First-principles data

1. Mn6Fe6GeSi3 (space group R-3m, rhombohedral): DFT (r2SCAN) volume 11.3 Å³ per atom
2. Ta3Mo (space group P21/m): DFT (r2SCAN) volume 17.4 Å³ per atom
3. YNiAl2 (space group Pnma, orthorhombic): DFT (r2SCAN) volume 17.6 Å³ per atom
4. Ta6WAl (space group Pm-3, cubic): DFT (r2SCAN) volume 17.5 Å³ per atom